Simulation summary

r²SCAN run on ZrPdPtZn in F-43m finished: ⟨q_Bader⟩(Zr) = 1.83 e, ⟨q_Bader⟩(Pd) = -0.77 e, ⟨q_Bader⟩(Pt) = -1.41 e, ⟨q_Bader⟩(Zn) = 0.34 e
r²SCAN run on CuLaPd4Sn2 in R-3m finished: ⟨q_Bader⟩(La) = 1.59 e, ⟨q_Bader⟩(Pd) = -0.70 e, ⟨q_Bader⟩(Cu) = 0.22 e, ⟨q_Bader⟩(Sn) = 0.48 e
r²SCAN run on BeGeLi2Se4 in I-4 finished: ⟨q_Bader⟩(Li) = 0.88 e, ⟨q_Bader⟩(Be) = 1.64 e, ⟨q_Bader⟩(Ge) = 1.06 e, ⟨q_Bader⟩(Se) = -1.12 e
r²SCAN+rVV10 run on Cl4Cs2I2Pa in I4/mmm finished: ⟨q_Bader⟩(Cs) = 0.87 e, ⟨q_Bader⟩(Pa) = 2.34 e, ⟨q_Bader⟩(I) = -0.61 e, ⟨q_Bader⟩(Cl) = -0.71 e
r²SCAN+U run on Cl6Li2MnSn in R3 finished: ⟨q_Bader⟩(Li) = 0.92 e, ⟨q_Bader⟩(Mn) = 1.47 e, ⟨q_Bader⟩(Sn) = 1.36 e, ⟨q_Bader⟩(Cl) = -0.78 e
r²SCAN run on NaO3RbZr in C2/c finished: ⟨q_Bader⟩(Rb) = 0.83 e, ⟨q_Bader⟩(Na) = 0.87 e, ⟨q_Bader⟩(Zr) = 2.49 e, ⟨q_Bader⟩(O) = -1.40 e
r²SCAN+rVV10 run on Ba6RhF in C2/m finished: ⟨q_Bader⟩(Ba) = 0.51 e, ⟨q_Bader⟩(Rh) = -2.15 e, ⟨q_Bader⟩(F) = -0.93 e
r²SCAN+rVV10 run on K2UOSe3 in Immm finished: ⟨q_Bader⟩(K) = 0.82 e, ⟨q_Bader⟩(U) = 2.33 e, ⟨q_Bader⟩(O) = -1.08 e, ⟨q_Bader⟩(Se) = -0.96 e
r²SCAN+U run on Tl2UCl6 in P21/c finished: ⟨q_Bader⟩(Tl) = 0.79 e, ⟨q_Bader⟩(U) = 2.42 e, ⟨q_Bader⟩(Cl) = -0.67 e
r²SCAN run on CaZnSbH in P3m1 finished: ⟨q_Bader⟩(Ca) = 1.48 e, ⟨q_Bader⟩(Zn) = 0.22 e, ⟨q_Bader⟩(Sb) = -1.12 e, ⟨q_Bader⟩(H) = -0.58 e
r²SCAN+rVV10 run on C10H13NO4 in P-1 finished: ⟨q_Bader⟩(C) = 0.49 e, ⟨q_Bader⟩(H) = 0.09 e, ⟨q_Bader⟩(O) = -1.19 e, ⟨q_Bader⟩(N) = -1.32 e
r²SCAN run on HO2Tl in Pmn2_1 finished: ⟨q_Bader⟩(Tl) = 1.65 e, ⟨q_Bader⟩(O) = -1.14 e, ⟨q_Bader⟩(H) = 0.62 e
r²SCAN run on Na2O7P2Pd in C2/c finished: ⟨q_Bader⟩(Na) = 0.90 e, ⟨q_Bader⟩(Pd) = 0.99 e, ⟨q_Bader⟩(P) = 3.86 e, ⟨q_Bader⟩(O) = -1.50 e
r²SCAN run on ordered Ba0.5Sr0.125Ca0.375 in Pmn2_1 finished: ⟨q_Bader⟩(Ba) = 0.42 e, ⟨q_Bader⟩(Sr) = 0.10 e, ⟨q_Bader⟩(Ca) = -0.60 e
r²SCAN run on Ga10O20PdSr3 in C2/m finished: ⟨q_Bader⟩(Sr) = 1.68 e, ⟨q_Bader⟩(Pd) = 1.51 e, ⟨q_Bader⟩(Ga) = 1.95 e, ⟨q_Bader⟩(O) = -1.30 e
r²SCAN run on GaTaZr in P4/nmm finished: ⟨q_Bader⟩(Zr) = 1.38 e, ⟨q_Bader⟩(Ta) = 0.15 e, ⟨q_Bader⟩(Ga) = -1.53 e